First-principles data

[DD-RSH-CAM] α-Ga2O3 in R-3c, interstitial Ag (remark: a lower state may be missing; less sure for a partly filled d or f shell; an unsure finite-size correction; the carriers may be the host's own; a charge may not be stable; the host's gap may be too wide; the guest may have taken a host atom's site; this method missed its lab check): trap level Et − Ev (5+/4+) = 0.33 eV, trap depth Ec − Et (5+/4+) = 5.56 eV
[PBEsol ΔSCF on r2SCAN+rVV10 geometries] Si0.5Ge0.5(100) surface with OH bound to the Si atom and H to the Ge atom of each dimer, on alternating sides of the row, C atom (in C2H5Zn; bonded to 2 H, C and Zn) of reacted ZnEt2 (split into C2H5Zn (on Ge and O) and C2H5 (on Si)), 0.82 nm⁻² coverage (remark: not checked against measurements; one random arrangement of the alloy; other products may be lower): ΔEB(C 1s) vs. C bonded to 2 H, C and Zn in the free ZnEt2 molecule = -1.19 eV
[rev-vdW-DF2] Co diffusion along the coincidence interface of Cu(111) with two sheets of graphene, 12:13 surface unit cell match, twist angle 16.1°, graphene strain -1.5% and -1.5% (remark: the same calculation in r2SCAN missed its lab check; an idealized interface): energy change on segregation from the lowest-energy site in bulk Cu (negative if energetically favourable) = 0.05 eV
[r2SCAN on HSE06 geometries] GaAs, hydrogen interstitial defect next to a boron substitutional on gallium (H(i)–B(Ga)), charge 0, spin 1/2, about C3v symmetry, nucleus: As with 1 H at 2.02 Å and 3 Ga at 2.42 to 2.43 Å, with the most spin (remark: the isotropic part lacks core polarization; in a test radical the isotropic part was over 25% off the all-electron value): isotropic hyperfine coupling to arsenic-75 = 239 MHz, b(⁷⁵As) (anisotropic hf term, A∥ = a + 2b) = 202 MHz
[DLPNO-CCSD(T)/CBS//B3LYP-D4 plus ωB97M-V/SMD solvation] the aqueous cleavage of the Si-C bond of SiF3-CH=CH2 (a cluster model of a low-k film, as made or after a plasma) by water, 3 further explicit waters, in pure water, associative path (remark: this method missed its lab check): ΔGPC relative to isolated reactants (T = 25 °C) = -67.2 kJ/mol
[rev-vdW-DF2//r2SCAN+rVV10] Ge(100)-(2×1) surface with every surface dimer terminated by one H per atom, etch step (*Ge)2GeF2 + F(g) → (*Ge)GeF3 + *Ge• (F• breaking the Ge-Ge back bond; once the site has reacted with 1 HF), cell area 1.28 nm² (remark: not checked against measurements; its electronic state is in doubt): reaction energy with the separated reactants as the zero of energy = -3.47 eV
[r2SCAN ΔSCF on r2SCAN+rVV10 geometries] Ru(0001) slab with H adatoms in threefold fcc sites at full monolayer coverage, C atom (bonded to 3 H and C; one of 3 alike) of intact adsorbed (3-aminopropyl)triethoxysilane, 0.63 nm⁻² coverage (remark: its lab check passed, but had no case like this; at best metastable, as a reacted form is lower): binding energy of the C 1s photoemission line (zero at the Fermi level, calibrated using one measured line) = 284.84 eV
[harmonic transition-state theory on r2SCAN+rVV10//rev-vdW-DF2] reaction C2* → 2 C* on Al/Co-terminated CoAl(110) precovered with 14.3 Al per nm², A = 0.91 nm² (remark: the same calculation in rev-vdW-DF2 missed its lab check on clean surfaces' barriers; the surface itself rearranges; the barrier may be too high, as the path starts above the reactants' lowest state; the slab's lower magnetic state isn't used): log10 kb (s⁻¹ per site, unit coverages) at 300 °C = -2.4